Calculated properties

Y10PN [P2/m] | DFT-PBEsol | average bond length from N to its 6 closest atoms 2.435 Å | average bond length from P to its 6 closest atoms 2.639 Å
Hf6Al3C2N [C2/m] | DFT (r2SCAN) | average bond length from N to its 6 closest atoms 2.253 Å | average bond length from C to its 6 closest atoms 2.255 Å
In2Sc3P4N [Cm] | DFT (r2SCAN) | average bond length from N to its 6 closest atoms 2.533 Å | average bond length from P to its 6 closest atoms 2.731 Å